Simulation summary

r2SCAN+rVV10 with HSE06 band edges run on rhombohedral NaHoS₂(10-14) with a cubic AgCl(100) overlayer (remark: 4f levels left out) finished: valence band offset (AgCl relative to NaHoS₂) = 0.0116 eV, conduction band offset (AgCl relative to NaHoS₂) = -0.740 eV
r2SCAN+rVV10 with HSE06 band edges run on F-43m ZnSe(110) on R-3m CdCN2(11-20) finished: valence band offset (ZnSe relative to CdCN₂) = 0.506 eV, conduction band offset (ZnSe relative to CdCN₂) = -0.750 eV
r2SCAN+rVV10 with HSE06 band edges run on orthorhombic SnWO₄(010) with a hexagonal ZnO(11-20) overlayer finished: valence band offset (ZnO relative to SnWO₄) = -0.905 eV, conduction band offset (ZnO relative to SnWO₄) = -0.162 eV
r2SCAN+rVV10 with HSE06 band edges run on Fm-3m RbBr(100) on Fd-3m ZnAl2S4(100) finished: valence band offset (RbBr relative to ZnAl₂S₄) = -0.101 eV, conduction band offset (RbBr relative to ZnAl₂S₄) = 1.85 eV
r2SCAN+rVV10 with HSE06 band edges run on Fm-3m Mg2Si(111) on P-3m1 La2O3(0001) finished: valence band offset (Mg₂Si relative to La₂O₃) = 3.37 eV, conduction band offset (Mg₂Si relative to La₂O₃) = -1.36 eV
r2SCAN+rVV10 with HSE06 band edges run on tetragonal SrAu₂O₄(100) with a hexagonal GaN(10-10) overlayer finished: valence band offset (GaN relative to SrAu₂O₄) = 0.326 eV, conduction band offset (GaN relative to SrAu₂O₄) = 0.397 eV
r2SCAN+rVV10 with HSE06 band edges run on tetragonal CuBSe₂(101) with a cubic SrF₂(110) overlayer finished: valence band offset (SrF₂ relative to CuBSe₂) = -4.61 eV, conduction band offset (SrF₂ relative to CuBSe₂) = 2.12 eV
r2SCAN+rVV10 with HSE06 band edges run on Fm-3m KCl(100) on R3m GeTe(11-20), fit 2 finished: valence band offset (KCl relative to GeTe) = -2.71 eV, conduction band offset (KCl relative to GeTe) = 3.18 eV
r2SCAN+rVV10 with HSE06 band edges run on hexagonal WS₂(0001) with a tetragonal LaOF(001) overlayer, coincidence cell 2 finished: valence band offset (LaOF relative to WS₂) = -1.05 eV, conduction band offset (LaOF relative to WS₂) = 3.84 eV
r2SCAN+rVV10 with HSE06 band edges run on hexagonal GaN(10-10) with an orthorhombic Zn₂PN₃(100) overlayer finished: valence band offset (Zn₂PN₃ relative to GaN) = 0.148 eV, conduction band offset (Zn₂PN₃ relative to GaN) = 1.16 eV
r2SCAN+rVV10 with HSE06 band edges run on monoclinic HfS₃(001) with a hexagonal ZnO(11-20) overlayer finished: valence band offset (ZnO relative to HfS₃) = 0.241 eV, conduction band offset (ZnO relative to HfS₃) = 0.825 eV
r2SCAN+rVV10 with HSE06 band edges run on cubic KI(100) with a cubic NaCl(100) overlayer finished: valence band offset (NaCl relative to KI) = -1.74 eV, conduction band offset (NaCl relative to KI) = 0.235 eV